Simulation summary

crystal	case	functional	remark	segregation energy from its most stable form, off the lattice sites beside an empty Si site, in bulk TiSi2 (negative if bound) [eV]
carbon substituted on a Si site at the CSL interface between C54-type TiSi2(001) and N-terminated wurtzite AlN(000-1)	solute on the Si sublattice 1.6 Å from the interface plane, one solute atom per 0.79 nm² of interface, 4:9 surface-cell coincidence, in-plane rotation of 0.1°, in-plane strains of 2.5% and 1.9% in AlN, a the shortest and c the longest lattice vector	r²SCAN	not checked against measurements; an idealized interface, with no sites tried inside the AlN; it has split into two defects; the solute relaxes over 1 Å off that site	-2.23